Computed values

Task: estimate the HSE06-D3(BJ)//r²SCAN+rVV10 result for the etch step *Hf + *OH + HI(g) → *Hf-I + H2O(g) (HI turning OH into H2O) on aminated monoclinic HfO2(001) with bridging NH2 and OH densities of 3.8 and 3.8 nm⁻² (lateral cell area of 1.06 nm²) (remark: not checked against measurements; the surface is metastable, as it has a lower form).
Answer: activation energy from the adsorbed state 0.09 eV and transition state energy with respect to the separated reactants -0.32 eV

Task: estimate the HSE06-D3(BJ)//r²SCAN+rVV10 with a ωB97M-V cluster correction result for the reaction Cl* + H* → HCl(g) (recombinative desorption) at neighbouring atoms of two dimers in one row (Ge-Cl and Ge-H) on Ge(001)-2×1, otherwise covered with H, at +1.5% in-plane strain (2.64 nm² slab cell) (remark: r2SCAN+rVV10 missed its lab check on barriers; no saddle was found).
Answer: activation energy 2.46 eV

Task: estimate the ωB97M-V//r²SCAN+rVV10 result for the reaction N-H* + SiMe(NMe2)3 → N-SiMe(NMe2)2* + HNMe2 (SiMe(NMe2)3 = tris(dimethylamino)(methyl)silane) on a-Si3N4 with 4.3 NH2/nm² and 4.3 NH/nm² (lateral cell area: 1.16 nm²) (remark: r2SCAN+rVV10 missed its lab check on barriers; its edge-sharing tetrahedra may be unusually reactive; one patch of a glass that a learned potential made; the slab has a lower form).
Answer: activation barrier from the adsorbed state 1.58 eV and ETS relative to the separated reactants 0.70 eV

Task: estimate the HSE06-D3(BJ)//r²SCAN+rVV10 result for the reaction SiH3CH3(g) → SiH2CH3* + H* (dissociative adsorption) at the two atoms of one dimer (bare Si and bare Si) on clean Si0.5Ge0.5(001)-(2×1) surface (2.46 nm² slab cell) (remark: r2SCAN+rVV10 missed its lab check on barriers; one random arrangement of the alloy).
Answer: activation energy from the adsorbed state 0.28 eV, ETS relative to separated reactants -0.33 eV, backward reaction barrier 2.00 eV and overall barrier height, largest energy difference between any state and a later, higher one 0.28 eV

Task: estimate the HSE06-D3(BJ)//r²SCAN+rVV10 result for the reaction O-H* + SiH3(NSi2H6) → O-SiH2(NSi2H6)* + H2 on methylated a-SiO2 representing SiOCH, with surface densities of 2.8 nm⁻² for Si-CH3 and 1.4 nm⁻² for OH (lateral cell area: 1.45 nm²) (remark: r2SCAN+rVV10 missed its lab check on barriers; one patch of a glass that a learned potential made; the slab may have a lower form).
Answer: activation barrier from the adsorbed state 1.48 eV and ETS relative to the separated reactants 0.75 eV

Q: What does optB88-vdW//r²SCAN+rVV10 give for the reaction Ru(PhEt)(Et-chd) → RuC8H12* + C8H10* (Ru(PhEt)(Et-chd) = (1-ethyl-1,4-cyclohexadiene)(ethylbenzene)ruthenium) on amorphous Ta2O5 film surface with an areal OH density of 4.7/nm² (lateral cell area: 1.27 nm²) (remark: r2SCAN+rVV10 missed its lab check on barriers; a lower path may exist; crowded by its periodic images; one patch of a glass that a learned potential made; the saddle may be that of another motion; the slab has a lower form)?
A: The activation barrier from the adsorbed state is 1.69 eV and the ETS relative to the separated reactants is 0.04 eV.

Task: estimate the r²SCAN+rVV10 result for the etch step (*Si)2(*SiH)SiF + HF(g) + H2O(g) → (*Si)(*SiH)SiF2 + *SiH + H2O(g) (HF breaking the Si-Si back bond, with H2O as the proton's relay; biaxially strained by -2%) on Si(100)-(2×1), with one H on each dimer atom (1.14 nm² cell) (remark: this method missed its lab check on barriers; a higher saddle may lie on the way; the saddle covers only a later part of the step).
Answer: activation energy from the adsorbed state 1.28 eV and TS energy relative to isolated reactants 0.38 eV

Task: estimate the RPBE//r²SCAN+rVV10 result for the reaction ZrCp(NMe2)3 → C11H22N3Zr* + H* (by C-H scission; ZrCp(NMe2)3 = (cyclopentadienyl)tris(dimethylamido)zirconium) on bare W(110) (1.13 nm² cell) (remark: r2SCAN+rVV10 missed its lab check on barriers; crowded by its periodic images; the adsorbed molecule has a nearly broken bond).
Answer: activation barrier from the adsorbed state 0.82 eV

Task: estimate the r²SCAN+rVV10 result for the etch step *Re + *Br → ReBr(g) (the Re is an adatom, and takes Br from the terrace) on Re(0001) with 1.0 Br per nm² on its terrace (1.05 nm² cell) (remark: not checked against measurements).
Answer: activation energy 0.52 eV and reverse reaction barrier with an intermediate as the initial state 0.15 eV

Task: estimate the RPBE//r²SCAN+rVV10 result for the etch step *Nb + *Br → NbBr(g) (the Nb is an adatom, and takes Br from the terrace) on Nb(110) with 0.8×10¹⁴ cm⁻² Br adsorbed on the terrace (lateral cell area of 1.23 nm²) (remark: not checked against measurements; its electronic state is in doubt; the saddle may be that of another motion).
Answer: activation energy 0.36 eV and energy barrier of the back reaction from the adsorbed products 0.18 eV

Task: estimate the RPBE//r²SCAN+rVV10 result for the reaction SiH4(g) → SiH3* + H* (dissociative adsorption) at the two atoms of one dimer (bare Si and bare Si) on clean Si0.25Ge0.75(001)-(2×1) surface (2.51 nm² slab cell) (remark: r2SCAN+rVV10 missed its lab check on barriers; one random arrangement of the alloy).
Answer: activation energy from the adsorbed state 0.31 eV, ETS relative to separated reactants 0.38 eV, backward reaction barrier 1.97 eV and overall barrier height, largest energy difference between any state and a later, higher one 0.38 eV

Task: estimate the rev-vdW-DF2//r²SCAN+rVV10 result for the reaction N-H* + Hf(NMe2)4 → N-Hf(NMe2)3* + HNMe2 (Hf(NMe2)4 = tetrakis(dimethylamido)hafnium) on TiN(111):NH (one NH in each N site of the next layer to grow) (lateral cell area: 0.93 nm²) (remark: r2SCAN+rVV10 missed its lab check on barriers; crowded by its periodic images).
Answer: activation barrier from the adsorbed state 0.80 eV and ETS relative to the separated reactants 0.02 eV

Task: estimate the rev-vdW-DF2//r²SCAN+rVV10 result for the reaction ethanedithiol → C2H5S2* + H* (by S-H scission; ethanedithiol = 1,2-ethanedithiol) on amorphous Al2O3 film surface with an areal OH density of 7.2/nm² (lateral cell area: 1.11 nm²) (remark: r2SCAN+rVV10 missed its lab check on barriers; one patch of a glass that a learned potential made; the slab has a lower form).
Answer: activation barrier from the adsorbed state 0.67 eV and ETS relative to the separated reactants -0.32 eV